{"formula": "PtSbSe", "sg": "No. 198", "xc": "DFT-LDA", "D(E) averaged from about 0.4 eV below to about 0.4 eV above EF [states/eV per atom]": 0.425}
{"formula": "perovskite SrVO3", "case": "under +2.25% shear between [110] and [001]", "xc": "r2SCAN meta-GGA", "mean nearest-neighbor separation [Å]": 2.075, "shortest Sr–X distance (X in the first shell) [Å]": 2.694, "distance from Sr to its farthest first-shell neighbor [Å]": 2.737}
{"formula": "LiAgCrO4", "sg": "I-4", "xc": "PET-MAD-S 1.6 (machine-learned potential)", "mean atomic volume [Å³/atom]": 15}
{"formula": "Ge3Bi6SbAs2", "sg": "No. 12", "case": "keeping the Sn3Bi6SbAs2 lattice", "xc": "vdW-DF2", "theoretical Eg [eV]": 0.0}
{"formula": "Au9InSn2 intermetallic", "sg": "No. 123", "xc": "r2SCAN meta-GGA", "mean atomic volume [Å³/atom]": 19}
{"formula": "MgPb3S3Se", "sg": "No. 160", "case": "(0001) plane strained biaxially by +1.5%", "xc": "TASK", "strong-absorption edge at α = 10 × 10⁴ cm⁻¹ [eV]": 3.087, "reflectivity R(λ = 589 nm) [%]": 28.61, "refractive index at 589 nm": 3.300, "optical extinction coefficient at a wavelength of 589 nm": 0.036, "refractive index at 193 nm": 1.143, "optical extinction coefficient at a wavelength of 193 nm": 1.821}
{"formula": "C46H54Si2", "sg": "No. 2", "xc": "mBEEF", "theoretical direct gap Eg,dir [eV]": 1.385}
{"formula": "nickel germanide (Ni7Ge)", "sg": "No. 25", "xc": "MS1", "remark": "doubtful: it includes the strain energy of another functional's geometry", "E_f [eV/atom]": -0.1}
{"formula": "USbBi", "sg": "No. 129", "case": "(001) plane strained biaxially by +2.4%", "xc": "HISS", "magnetization M [Bohr magnetons per atom]": 0.0}
{"formula": "copper aluminum indium selenide (CuAl3In2Se8)", "sg": "No. 81", "xc": "HSE12", "remark": "doubtful: the result may have an error that comes from the set-up or the analysis", "strong-absorption edge at α = 10 × 10⁴ cm⁻¹ [eV]": 3.385}
{"formula": "TiVMo2O6", "sg": "R3", "xc": "HSE06 hybrid DFT", "remark": "doubtful", "theoretical Eg [eV]": 0.0}
{"formula": "CrIrGa", "sg": "P3m1", "xc": "HSE06 hybrid DFT", "lowest Γ-point phonon frequency excluding acoustic modes (imaginary reported as negative) [cm^-1]": 96.26}
{"formula": "Lu4ZrAg5 intermetallic", "sg": "No. 123", "case": "keeping the Sc4ZrAg5 lattice", "xc": "HSE06 hybrid DFT", "theoretical Eg [eV]": 0.0}
{"formula": "Ta3Cr2 intermetallic", "sg": "No. 139", "case": "(001) plane strained biaxially by +3.6%", "xc": "DFT (PBEsol)", "theoretical Eg [eV]": 0.0}
{"formula": "La4HF3Cl8", "sg": "No. 44", "case": "at 0.5 gigapascals", "xc": "HSE12", "theoretical Eg [eV]": 5.9}
{"formula": "strontium gold antimonide (Sr4Au3Sb)", "sg": "No. 139", "case": "(001) plane strained biaxially by -2%", "xc": "HSE06 hybrid DFT", "theoretical Eg [eV]": 0.0}